First-principles data

Calculations on the (11-20) surface of MgCd3SeTe3 [P3m1] (4.5 Å film) with DFT (LDA) yield an electron affinity of 3.4 eV.
Calculations on the monoclinic AcCN2F (010) surface [P2_1/m] (t_film = 10.3 Å) with DFT (r2SCAN) yield an electron affinity of 0.8 eV.
With DFT (LDA), we obtain for the (100) surface of La2OSe2 [Cmc21] (8.3 Å film) an electron affinity of 2.9 eV.
With DFT (LDA), we obtain for the (11-20) surface of Li4BaBi2 [R-3m] (12.1 Å film) an electron affinity of 3.0 eV.
With r2SCAN+rVV10, we obtain for a two-dimensional crystal of orthorhombic Mo2STe3 [Pmn2_1] (2-layer slab) (remark: doubtful) an electron affinity of 3.8 eV.
With hybrid DFT (HSE06), we obtain for the (101) surface plane of tetragonal zinc monoselenide (ZnSe) [P4_2/mnm] (t_film = 10.4 Å) an electron affinity of 3.4 eV. In experiments on ZnSe (cubic, F-43m), the electron affinity is 4.09 eV.
With HISS+SOC, we obtain for the (100) surface of BeZnSn2As4 [I-4] (5.7 Å film) an electron affinity of 3.9 eV.
Calculations on the (010) surface of Cu2CdGeS3Se [Cm] (11.7 Å film) with r2SCAN+rVV10 yield an electron affinity of 4.5 eV.
Calculations on the tetragonal Na2AgAsS4 (100) surface [I-4] (t_film = 7.0 Å) with hybrid DFT (HSE06) yield an electron affinity of 3.5 eV.
Calculations on a sheet of InTaOBr4 [C2] (4 layers) with DFT (LDA) yield an electron affinity of 5.5 eV.
With HSE12s, we obtain for the monoclinic Ga3Al2As4Sb (010) surface [Cm] (t_film = 6.1 Å) an electron affinity of 4.7 eV.
With DFT (r2SCAN), we obtain for the tetragonal Cd5S4Se (100) surface [I-4] (t_film = 4.6 Å) an electron affinity of 4.5 eV.
With PBEsol+U, we obtain for the trigonal NaFeO6I (11-20) surface [P312] (t_film = 7.5 Å) an electron affinity of 6.7 eV.
Calculations on the monoclinic La5P4Sb (100) surface [C2/m] (t_film = 12.4 Å) with r2SCAN+SOC yield an electron affinity of 2.8 eV.
Calculations on the orthorhombic Pb2SeTe (100) surface [Pmn2_1] (t_film = 4.5 Å) with HISS yield an electron affinity of 3.3 eV.
Calculations on a sheet of Hf3Ti2S10 with DFT-PBEsol yield an electron affinity of 5.6 eV.
With DFT (r2SCAN), we obtain for the orthorhombic NaNpCO5 (100) surface [Pmn2_1] (t_film = 4.9 Å) an electron affinity of 2.5 eV.
With HSE06+D3, we obtain for a two-dimensional crystal of monoclinic PdP2S6 [C2] (3-layer slab) an electron affinity of 5.3 eV.
With DFT (LDA), we obtain for the (100) surface of Ca2CdAsBi [Cmc21] (4.5 Å film) an electron affinity of 3.8 eV.
Calculations on the tetragonal Hg2SnSiAs4 (100) surface [I-4] (t_film = 6.0 Å) with DFT (r2SCAN) yield an electron affinity of 4.0 eV.
With hybrid DFT (HSE06), we obtain for the cubic SrAgBi (110) surface [F-43m] (t_film = 12.5 Å) an electron affinity of 3.3 eV.
Calculations on a (100) surface slab of Ba2MgF6 (≈8-Å-thick layer with the outermost F substituted by Cl, indices in the ordered crystal's lattice basis) with hybrid DFT (HSE06) yield an electron affinity of 1.7 eV.
With HISS, we obtain for the tetragonal MgAc2O4 (100) surface [I4/mmm] (t_film = 5.9 Å) an electron affinity of 1.6 eV.
With HSEsol, we obtain for a two-dimensional crystal of monoclinic Mg2BrI3 [Pm] (2-layer slab) an electron affinity of 2.5 eV.